Calculated properties

1. gas-phase dissociative ionization e⁻ + BH(NEt2) → B(NEt2)⁺ + H + 2 e⁻: PBE0-D3(BJ)//ωB97X-D3(BJ) (remark: not checked against measurements) thermodynamic threshold (T = 0 K) 10.75 eV
2. bare a-Al2O3, bis(ethylcyclopentadienyl)ruthenium adsorbed on a full inhibitor layer of (dimethylamino)trimethylsilane (bound by SiMe3(NMe2) → SiC4H12N* + CH3*; 0.9 per nm²), 1.11 nm² cell: r²SCAN+rVV10 (remark: not checked against measurements; one patch of a glass that a learned potential made) non-dissociative adsorption energy (negative if bound) -1.22 eV